Q: What does GGA-PBEsol give for GaH₂F in P4/mmm?
A: The E_f is -0.71 eV per atom.

Task: estimate the DFT-LDA result for ordered AuGa₁.₇₅Al₀.₂₅ in Amm2 (remark: doubtful: it includes the strain energy of another functional's geometry).
Answer: E_f -0.27 eV per atom

Q: What does optB88-vdW give for FeB-type hafnium monosilicide (remark: doubtful: it includes the strain energy of another functional's geometry)?
A: The E_f is -0.73 eV per atom.
Experimentally, it has a formation enthalpy of -34 kcal/mol (298 K, listed as formation energy).

Task: estimate the r²SCAN result for PbSi₃C₄ in Cm (remark: doubtful: it includes the strain energy of another functional's geometry).
Answer: E_f 0.26 eV per atom

Q: What does GGA-PBE give for Sr₂ZrSnO₆ in P4/mmm?
A: The E_f is -2.74 eV per atom.

Q: What does r2SCAN+rVV10 give for Bi₅SbSe₆ in P3m1 (remark: doubtful: it includes the strain energy of another functional's geometry)?
A: The E_f is -0.32 eV per atom.

Q: What does TPSS give for ZrCo₆Ge₄Si₂ in P6̄m2 (remark: doubtful: it includes the strain energy of another functional's geometry)?
A: The E_f is -0.48 eV per atom.

Q: What does GGA-PBE give for Fe₂Co₄InSi in R3̄m (remark: doubtful: it includes the strain energy of another functional's geometry)?
A: The E_f is -0.13 eV per atom.

Task: estimate the GGA-PBEsol result for Ba3HfTi2O9 in Amm2.
Answer: E_f -3.34 eV per atom

Task: estimate the vdW-DF-C09 result for HgGe₄S₅ in I4/mmm.
Answer: E_f -0.55 eV per atom

Task: estimate the r²SCAN result for rutile niobium dioxide.
Answer: E_f -2.74 eV per atom
Experiment gives NbO2 (P42/mnm) a formation enthalpy of -2.75 eV/atom (rutile type).

Q: What does GGA-PBE give for HfPt₂SeTe₅ in P3m1 (remark: doubtful: it includes the strain energy of another functional's geometry)?
A: The E_f is -0.55 eV per atom.

Task: estimate the GGA-PBEsol result for Cu₂CdGeO₄ in I4mm.
Answer: E_f -0.76 eV per atom

Task: estimate the WC result for Sb₂InP₃ in P6̄m2.
Answer: E_f 0.23 eV per atom

Task: estimate the GGA-PBE result for Hg₂ZnTe₃ in I4̄m2.
Answer: E_f -0.28 eV per atom

Task: estimate the PW91 result for AuGaS₂ in R3̄m (remark: doubtful: it includes the strain energy of another functional's geometry).
Answer: E_f -0.39 eV per atom

Task: estimate the GGA-PBEsol result for half-Heusler TiNiSi.
Answer: E_f -0.82 eV per atom

Q: What does GGA-PBE give for Sc5Mn2Cd4 in Pbam?
A: The E_f is -0.12 eV per atom.

Task: estimate the GGA-PBEsol result for CdZn3S4 in Amm2.
Answer: E_f -0.74 eV per atom

Q: What does GGA-PBE give for Sr₃BAsO₃ in P6₃/mmc?
A: The E_f is -2.36 eV per atom.

Task: estimate the revPBE result for ordered Sn₀.₁Si₀.₉ in I4̄ (remark: doubtful: it includes the strain energy of another functional's geometry).
Answer: E_f 0.06 eV per atom

Q: What does PET-MAD-S 1.6 (machine-learned potential) give for Ta3ZrC4 in Cmmm?
A: The E_f is -0.82 eV per atom.

Q: What does GGA-PBE give for BaNiGe in Pnma?
A: The E_f is -0.50 eV per atom.

Q: What does GGA-PBE give for Bi2VSbO8 in I-4?
A: The E_f is -1.58 eV per atom.

Q: What does GGA-PBE give for CaZrSn2Si2 in Imm2?
A: The E_f is -0.14 eV per atom.

Task: estimate the GGA-PBEsol result for Sc7AlN8 in C2/m.
Answer: E_f -1.96 eV per atom

Q: What does GGA-PBE give for Si₂GeO₆ in C222 (remark: doubtful: it includes the strain energy of another functional's geometry)?
A: The E_f is -2.36 eV per atom.

Task: estimate the SevenNet-l3i5 (machine-learned potential) result for ordered Hf₀.₂Ti₀.₈N in C2/m.
Answer: E_f -1.77 eV per atom

Q: What does GGA-PBE give for In₂GaPSb₂ in Imm2?
A: The E_f is -0.13 eV per atom.

Task: estimate the GGA-PBEsol result for CdNi₂O₄ in I4₁/a.
Answer: E_f -0.91 eV per atom

Q: What does SevenNet-0 (machine-learned potential) give for PbTi₂ZrO₆ in P4/mmm?
A: The E_f is -2.45 eV per atom.

Q: What does MACE-MPA-0 (machine-learned potential) give for CoMnCSe in Pmn21?
A: The E_f is 0.10 eV per atom.